Simulation summary

| crystal | case | functional | remark | quadrupole coupling C_Q of ¹⁷O [MHz] |
|---|---|---|---|---|
| amorphous InGaZnO4 of low density (5.53 g/cm³) | O atom (bonded to 4 In at 2.20 to 2.23 Å), defect-free, quenched sample 5 | r²SCAN with semicore states | such values missed their lab check; a learned potential made the glass | -1.67 |